Formula & Space group & System & Theory & Remark & Result \\
\hline
VO (vanadium monoxide) & Pmmn, No. 59 & start: r²SCAN & DFT (r2SCAN) & - & band gap of the r2SCAN run from which G0W0 starts 1.55 eV \\
LiAlSi2C3 & Cmc21 & - & DFT (r2SCAN) & - & electronic permittivity by r2SCAN 7.04 \\
In2AsP & P-4m2, No. 115 & - & r2SCAN+rVV10 & - & shear modulus 31 GPa; Young's modulus 80 GPa \\
Cs2PdTe2 & Pbam & - & r2SCAN+rVV10 & - & density 4.84 g/cm³; cohesive energy 3.04 eV/atom \\
RbScTi2O6 & R-3 & - & PBE0 & - & volume 16.1 Å³ per atom \\
3R-CuRhO2 & - & temperature: 300, mass of: O, mass: 32.0 & Boltzmann equation in r2SCAN+U, with O's mass set to 32 & - & mean lattice thermal conductivity at 300 K by the Boltzmann equation in r2SCAN+U, with one element's mass changed 55.25 W/(m K); lattice thermal conductivity in its best direction at 300 K by the Boltzmann equation in r2SCAN+U, with one element's mass changed 57.66 W/(m K); lattice thermal conductivity in its worst direction at 300 K by the Boltzmann equation in r2SCAN+U, with one element's mass changed 50.43 W/(m K); ratio of the best direction's lattice thermal conductivity to the worst's at 300 K by the Boltzmann equation in r2SCAN+U, with one element's mass changed 1.14; mean lattice thermal conductivity with one isotope of each element at 300 K by the Boltzmann equation in r2SCAN+U, with one element's mass changed 56.09 W/(m K); mean width of the phonons, as a share of their frequency, at 300 K by the Boltzmann equation in r2SCAN+U, with one element's mass changed 0.76 % \\
Sm2CuFeO6 & P21/c, No. 14 & - & r2SCAN+U & - & volume 11.4 Å³ per atom \\
Na4Bi2O & P2/m, No. 10 & wavelength: 633, thickness: 10 & DFT (r2SCAN) & - & contrast of the reflectance between polarisations at 633 nm 84 points \\
NaNiF5 & P212121, No. 19 & - & DFT (r2SCAN) & - & bulk modulus 37 GPa \\
BaSrMg4BiAs3 & C2/m, No. 12 & - & hybrid DFT (HSE06) & - & calculated least direct gap 1.30 eV \\
PbCdSiS4 & Fdd2 & temperature: 300 & Boltzmann equation in PET-MAD, on a structure that the potential relaxed and DFT didn't & - & mean lattice thermal conductivity at 300 K by the Boltzmann equation in a learned potential 0.44 W/(m K); lattice thermal conductivity in its best direction at 300 K by the Boltzmann equation in a learned potential 0.46 W/(m K); lattice thermal conductivity in its worst direction at 300 K by the Boltzmann equation in a learned potential 0.42 W/(m K); ratio of the best direction's lattice thermal conductivity to the worst's at 300 K by the Boltzmann equation in a learned potential 1.11; mean lattice thermal conductivity with one isotope of each element at 300 K by the Boltzmann equation in a learned potential 0.44 W/(m K); mean width of the phonons, as a share of their frequency, at 300 K by the Boltzmann equation in a learned potential 4.93 % \\
(010) SrCuP3 surface & P212121, No. 19 & - & DFT (r2SCAN) & - & surface energy 0.61 J/m² \\
PbAs2Po4 & C2/m & (100) surface & r2SCAN+rVV10 & - & surface energy 0.34 J/m² \\
Ga4As2S3 & Cmc21, No. 36 & - & r2SCAN+rVV10 & - & formation energy -0.63 eV per atom \\
InSnTaO6 & P312, No. 149 & - & DFT (r2SCAN) & - & density 7.96 g/cm³; energy above competing phases 125 meV/atom; cohesive energy 5.66 eV/atom \\
AgZnInF6 & R3, No. 146 & - & r2SCAN+rVV10 & - & formation energy -2.37 eV per atom \\
Cu3Ta7O19 & P-1, No. 2 & - & r2SCAN+U & - & shear modulus 77 GPa; Young's modulus 208 GPa \\
Ba2AlTaO6 (barium aluminum tantalate) & Fm-3m, No. 225 & temperature: 300, grain: 20 & DFT (r2SCAN) & - & lattice thermal conductivity along c at 300 K by the Boltzmann equation in r2SCAN 8.94 W/(m K) \\
BeVF4 & Cmcm, No. 63 & - & r2SCAN+rVV10 & without LO-TO splitting & highest zone-center phonon 961 cm⁻¹ \\
AlVWO6 & P42nm & double counting: following, bands: r2scan, kelvin: 600, wavelength: 633 & r2SCAN+DMFT at 600 K with no U on the anions, paramagnetic, at long wavelengths & - & long-wave refractive index by DMFT 2.44 \\
Ag3Cd3Ga11Te20 & R3 & light: sun, lifetime: 1, gap: HSE06, bands: semilocal & a photovoltaic cell's simulation (drift-diffusion, with HSE06's gap and AMSET on r2SCAN's bands) & - & cell efficiency in sunlight 11.7 %; open-circuit voltage in sunlight 0.77 V; short-circuit current per watt in sunlight 201 mA/W; fill factor in sunlight 76 % \\
Na2PdC4 & C2/m, No. 12 & - & hybrid DFT (HSE06) & - & calculated band gap 2.65 eV \\
W9O22N2 & Cmmm, No. 65 & - & DFT-PBEsol & - & shear modulus 99 GPa; Young's modulus 260 GPa \\
(011) Ta3N surface & Immm, No. 71 & - & r2SCAN+rVV10 & - & work function 4.18 eV \\